Computed values

HSE run on wurtzite AlN (space group P63mc), Zn on Al's site, charge 0, spin 1/2, about C3v symmetry, nucleus: N with 4 Al at 1.89 to 1.90 Å, 2.92 Å from the atom with the most spin, mean of 3 alike finished: nitrogen-14 hyperfine interaction tensor eigenvalue closest to zero = 0.10 MHz, intermediate-magnitude principal value of the ¹⁴N hyperfine tensor = 0.13 MHz, largest-magnitude principal component of the nitrogen-14 hyperfine interaction = 7.46 MHz, core-polarization contribution to the ¹⁴N isotropic hyperfine coupling constant = -2.33 MHz
r2SCAN on HSE06 geometries run on alpha-aluminum(III) oxide, Ga_Al-Va_O, charge -1, spin 1/2, about C1 symmetry, nucleus: Al with 5 O at 1.87 to 2.02 Å, 2.59 Å from the atom with the most spin finished: ²⁷Al quadrupolar coupling constant = -7.86 MHz, spin density integrated over the atom's Voronoi cell = 0.243 electrons
optB86b-vdW on r2SCAN geometries run on hexagonal zirconium boride (ZrB2) (space group P6/mmm), Ag_i defect (remark: not checked against measurements; may not be converged with the cell's size; it pushes an atom of B off its site) finished: Ag defect formation energy (reference: elemental bulk Ag) = 9.48 eV
r²SCAN run on interstitial hydrogen near the Si(001)/SiO2 interface (model 2), 0.1 Å from interface 1 into the Si, q = +1: bonded to 2 Si, q = -1: bonded to 1 Si (remark: one site in one model; shallow levels aren't counted; includes a wider rearrangement of the stack; its rebonding leaves an atom further out short of a bond; its depth differs with its charge) finished: energetically favored charge state with E_F at the VBM of silicon = 1 e, stable charge state at the Si CBM = -1 e
GGA-PBEsol run on (101)-oriented alpha-cristobalite SiO2 with 4.9 Q3 Si-OH surface sites per nm², band of the Si-O stretch of OH bonded to Si (mixed with the bend of OH bonded to Si; motion of the slab's own bonds; 5 modes per cell) at the reacting site before the step O-H* + Hf(NEt2)4 → O-Hf(NEt2)3* + HNEt2, computational cell 1.6 nm² in area (remark: not checked against measurements) finished: I_IR per cell (E ⊥ surface) = 300 km/mol
PBEsol ΔSCF on r2SCAN+rVV10 geometries run on monoclinic HfO2(001) after amination, with bridge-bonded NH2 at 3.8 nm⁻² and bridge-bonded OH at 3.8 nm⁻², C atom (bonded to O and 2 C, and to N of the surface) of intact adsorbed hexafluoroacetylacetone (enol), adsorption density 0.95 nm⁻² (remark: its lab check passed, but had no case like this; the surface is metastable, as it has a lower form; at best metastable, as a reacted form is lower; a bond of the surface opens) finished: C 1s binding energy (referenced to the vacuum level of the adsorbate-free surface, calibrated to one measured line) = 292.34 eV
r2SCAN with a full core hole run on amorphous In-Ga-Zn oxide (In:Ga:Zn = 4:1:1), O atom (neighbours In at 2.19 Å (which has 5 O), In at 2.25 Å (5 O), In at 2.29 Å (5 O), In at 2.32 Å (6 O); 1.68 Å from the defect) at an O vacancy (charge +2; the missing O was bonded to 4 In; nearest metals In at 2.0 Å, In at 2.3 Å, In at 2.5 Å, In at 2.6 Å and In at 3.1 Å), 1 eV broadening, energy scale calibrated to ZnO's measured peak (remark: such values missed their lab check; a learned potential made the glass; includes a lasting rearrangement of the glass) finished: O K-edge onset energy (σ = 0.25 Mb) = 531.34 eV, centroid energy of the O K-edge absorption spectrum between 528 and 548 eV = 537.95 eV, energy position of peak 1 of 3 in the O K-edge X-ray absorption near-edge structure = 533.0 eV, energy position of oxygen K-edge XANES peak 2 of 3 = 538.6 eV, energy of the 3rd of 3 absorption maxima at the oxygen K edge = 543.5 eV
ωB97M-V/SMD//B3LYP-D4 run on Si–N bond rupture upon HF attack on the silicon nitride model compound Si(NHSiH3)(NH2)2-NH2 in aqueous media, 3 additional explicit water molecules, 1 M etchant, associative mechanism (remark: this method missed its lab check; the change with temperature is unreliable; ωB97M-V's Si-N barriers are far below those from measured etch rates) finished: Gibbs free energy of activation ΔG‡ at 80 °C for the greatest climb from the reactants or any previously reached minimum (whether or not on the path) = 18.6 kJ mol⁻¹, base-10 logarithm of the per-bond Eyring rate in s⁻¹ at 80 °C and an etchant concentration of 1 mol L⁻¹ = 10.1
r²SCAN run on hexagonal La2O3 (space group P-3m1), interstitial O next to interstitial O, charge -2, at a 6-fold site of O, C1 symmetry finished: minimum O–O distance at the defect (70-site cell, 1 k-point) = 1.458 Å, average O–La bond length over 3 neighbors, defect's O closest to La, 70-site supercell, single k-point = 2.583 Å, total magnetic moment (spin contribution) = 0 μB
r2SCAN on HSE06 geometries run on hafnium zirconate (HfZrO4) (space group Pc), C_O-Si_Hf, polar orthorhombic phase, Hf and Zr in alternate (001) planes, charge +1, spin 1/2, on the O site with 2 Hf and 1 Zr at a mean 2.11 Å, about C1 symmetry, nucleus: Si with 3 O at 1.65 to 1.70 Å and 1 C at 1.85 Å, part of the defect, 1.85 Å from the atom with the most spin (remark: the isotropic part lacks core polarization) finished: ²⁹Si isotropic hyperfine coupling constant = 44.7 MHz, anisotropic ²⁹Si hyperfine constant b (A∥ = a + 2b) = -2.98 MHz
r2SCAN with semicore states run on amorphous indium zinc oxide with an atomic In:Zn ratio of 5:1, O atom (bonded to 4 In at 2.07 to 2.24 Å), quenched sample no. 7, free of defects (remark: such values missed their lab check; a learned potential made the glass; the sign means little, as η is near 1) finished: ¹⁷O QCC (C_Q) = -2.18 MHz
r²SCAN run on ZrO2 (monoclinic, P21/c) with Al at 12.5% of the cation sites, clustered on neighbouring sites, and charge-balancing vacancies at 3.12% of the O sites, Zr28Al4O62 cell at its equilibrium lattice parameters (remark: not checked against measurements) finished: pseudocubic short-axis length = 5.125 Å, intermediate-length cell edge in the pseudocubic setting = 5.152 Å, largest pseudocubic lattice parameter = 5.307 Å
G0W0@ωB97X-D3(BJ)//ωB97X-D3(BJ) run on gaseous LaOF, name: fluorooxolanthanum (remark: not checked against measurements) finished: binding energy of occupied level 1, counted from the highest, with levels of like energy grouped = 8.7 eV, binding energy of occupied level 2, counted from the highest, with levels of like energy grouped = 9.2 eV, binding energy of occupied level 3, counted from the highest, with levels of like energy grouped = 9.4 eV, binding energy of occupied level 4, counted from the highest, with levels of like energy grouped = 12.5 eV, binding energy of occupied level 5, counted from the highest, with levels of like energy grouped = 21.4 eV, binding energy of occupied level 6, counted from the highest, with levels of like energy grouped = 25.0 eV
r²SCAN run on a-InGaZnO (In:Ga:Zn = 5:1:3), Zn atom (bonded to 4 O; 2.47 Å from the defect) at interstitial H (charge +1; as a hydroxyl; nearest metals Zn at 2.4 Å, Zn at 2.5 Å, Zn at 2.5 Å, In at 2.6 Å and In at 2.7 Å) (remark: not checked against measurements; a learned potential made the glass; the structure isn't a minimum in HSE06; includes a lasting rearrangement of the glass; without the cell's charged background, about 0.2 eV higher per unit of positive charge; with the core hole its sign may differ) finished: Zn 1s binding energy shift without final-state effects, relative to the Zn average in the defect-free film = -0.07 eV, change in the atom's initial-state Zn 1s binding energy on introducing the defect = 0.04 eV
rev-vdW-DF2//r2SCAN+rVV10 run on Si0.5Ge0.5(100) 2×1 with a single F bonded to each dimer atom, etch step (*Ge)GeF3 + H(g) → *Ge• + GeHF3(g) (H• breaking the last Ge-Ge back bond; once the site has reacted with 2 F2), periodic surface cell, 1.22 nm² in area (remark: r2SCAN+rVV10 missed its lab check on barriers; its electronic state is in doubt; no saddle was found; one random arrangement of the alloy; semilocal DFT tends to lower or remove radicals' barriers) finished: E_a,overall (largest rise from any state to a later one, incl. desorption) = 0.51 eV
r²SCAN run on gallium monophosphide (GaP), As_Ga defect, lowest formation energy configuration for each q (remark: the same atoms are lower as another defect; not checked against measurements) finished: isotropic elastic dipole in charge state +2 with the Fermi level at the VBM (positive for lattice expansion) = 2.8 eV